{"compound": "La2MgCo2", "space_group": "Cmmm, No. 65", "system": "(010) slab", "method": "r2SCAN", "work function [eV]": 3.25}
{"compound": "NbSi", "space_group": "Cmcm, No. 63", "system": "(101) slab", "method": "r2SCAN", "work function [eV]": 4.37}
{"compound": "Hf2Ge", "space_group": "I4/mcm", "system": "(101) surface", "method": "r2SCAN", "work function [eV]": 3.49}
{"compound": "Sc2Zn2In", "space_group": "P4/mbm, No. 127", "system": "(210) slab", "method": "r2SCAN", "work function [eV]": 4.29}
{"compound": "La5Sb4Te", "space_group": "Immm, No. 71", "system": "(010) slab", "method": "r²SCAN+rVV10", "work function [eV]": 3.39}
{"compound": "LaIrSi", "space_group": "P213", "system": "(100) surface", "method": "r2SCAN", "work function [eV]": 3.38}
{"compound": "holmium digallide", "space_group": "P6/mmm, No. 191", "system": "(11-21) slab", "method": "r2SCAN", "work function [eV]": 4.07}
{"compound": "Pd4Se", "space_group": "P-42_1c, No. 114", "system": "(001) slab", "method": "r²SCAN+rVV10", "work function [eV]": 4.99}